First-principles data

Crystal; Symmetry; Case; Functional; Remark; Result
BaCaI3; Cmc21; -; r2SCAN+rVV10; -; magnetic moment 0.00 μB/atom
RbNaSrBr4; #74; -; r²SCAN; -; computed VBM–CBM gap 4.71 eV
Ba2PbUO6; #225; -; r²SCAN; -; magnetic moment 0.00 μB/atom
CaYSc2O5; Cmcm; -; PBE; -; magnetic moment 0.00 μB/atom
MnTcO4; #2; -; r2SCAN+U; -; "max. atomic moment 3.94 Bohr magnetons; net magnetization 0.00 T; min(E_non-FM) − E_FM -42.2 meV per magnetic atom"
RbKS; #62; -; HSE06; -; computed smallest direct gap 3.40 eV
Cs2AgScCl6; #225; -; r2SCAN+rVV10; -; E_form -2.17 eV atom⁻¹
TlBa2NiO5; Imma; -; r2SCAN+U; -; volume 16.4 Å³ per atom
tetragonal Mn3Ge; -; -; r²SCAN; -; E_form -0.16 eV atom⁻¹
MgNiBr4; #166; -; r2SCAN+rVV10; the magnetic order is undecided; magnetic moment 0.33 μB/atom
RbCuH2; #227; -; r²SCAN; -; magnetic moment 0.00 μB/atom
SrMg(CO3)2; #155; -; HSE06; -; E_form -2.21 eV atom⁻¹
Zr2BeCdAl2; #63; -; PBE; -; volume 17.4 Å³ per atom
Na2Cu2RuO6; #12; -; r²SCAN; -; "max. atomic moment 1.43 Bohr magnetons; net magnetization 0.00 T; magnitude of the spin polarisation P at the Fermi energy 0.0 %"
cesium strontium bromide (CsSrBr3); #127; start: r²SCAN; GW (G0W0 from r2SCAN); -; computed VBM–CBM gap 7.29 eV
NbReOs2; #63; -; r²SCAN; -; magnetic moment 0.00 μB/atom